C2H4O2SeS (Pc) | r²SCAN+rVV10 | D_calc 2.50 g/cm3 | energy above the convex hull of competing phases 319 meV/atom | crystal binding energy relative to isolated atoms 3.95 eV per atom
PScZr (Pnma, #62) | r2SCAN meta-GGA | theoretical band gap 0.00 eV
AgCl6FeRb2 (I4/m, #87), element: Fe | PBEsol+U+V | average linear-response Hubbard U 5.60 eV | linear-response inter-site V averaged over the ligands 0.38 eV | fraction of d character at the top of the valence band in PBEsol+U+V 39 %
Ru(CN)2 (P-31m) | r2SCAN meta-GGA | ΔE_f 0.44 eV per atom
PRbSn (P63mc, #186) | HSEsol | ΔE_f -0.37 eV per atom
Tl2HgF6 (P42/mmc) | the learned potential PET-MAD, at its own relaxed structure and not DFT's | volume per atom (ML potential) 19.46 Å³/atom | energy of formation ΔE_f from a machine-learned interatomic potential -1.799 eV per atom | MLIP-predicted energy above the convex hull of competing phases 30 meV/atom
O4ScTa (I-4m2, #119) | r2SCAN meta-GGA | D_calc 6.10 g/cm3 | energy above the convex hull of competing phases 31 meV/atom | crystal binding energy relative to isolated atoms 7.34 eV per atom
Cs2CrTiCl6 (C2/m) | r²SCAN+rVV10 | D_calc 3.54 g/cm3 | energy above the convex hull of competing phases 26 meV/atom | crystal binding energy relative to isolated atoms 3.83 eV per atom